First-principles data

- NbTi3Si3 in Pm-3m: r²SCAN formation energy from the elements -0.1 eV/atom
- cristobalite-type boron phosphate in I-4: HSE06 formation energy from the elements -2.4 eV/atom
- Ir3HfB4(10-10) surface in P63/m: the study of adsorption in HSE06 (starting from r2SCAN's structures) Ead of H using HSE06 -0.86 eV, Ead of S using HSE06 -3.062 eV, HSE06 adsorption energy of H relative to that of S 2.20 eV
- Fe9Zr2Th in R-3m: r²SCAN net spin moment 1.5 μB per atom
- SnPbS2 in Pmc21: optB86b-vdW formation energy from the elements -0.6 eV/atom
- BaNb5O8 in P4/m: r²SCAN G-modulus 93 GPa, elastic modulus (E) 239 GPa
- V2Ba2O5(001) surface in P4/mmm: r²SCAN surface energy per unit area 0.8 J m-2
- Pd3InSnSe2 in R-3m: r2SCAN+rVV10 B0 82 GPa
- Ni7Fe in Fm-3m, Ga at an interstitial site: r²SCAN change in the cell's net magnetic moment due to a single gallium interstitial -1.38 μB
- PtFe7 in Im-3m: r²SCAN G-modulus 83 GPa, elastic modulus (E) 218 GPa
- Ni2TaSe3 in P21/m: r2SCAN+rVV10 theoretical density 7.72 g cm⁻³, energy relative to competing phases 14 meV atom⁻¹, E_coh 4.98 eV/atom, density of states at the Fermi energy 0.47 per eV per atom
- Sr12Al14O33 in P1: HSE06 calculated min. direct gap 4.03 eV, calculated E_gap with SO coupling 4.03 eV